Calculated properties

With HSE06 ΔSCF on r2SCAN+rVV10 geometries, we obtain for a Cl atom (in Cl2HMoO; bonded to Mo; one of 2 alike) of reacted MoO2Cl2 (split into Cl2HMoO (with H from the slab, on Si) and O (on Si)) on Si(100)-(2×1), with one H on each dimer atom (coverage 0.85 per nm²) (remark: its lab check passed, but had no case like this; other products may be lower; less sure, as electrons probably drifted into a level that the hole pulls down) a Cl 2p3/2 core-level binding energy (CLBE, from the surface's pre-adsorption vacuum level, aligned to one measured peak) of 203.78 eV.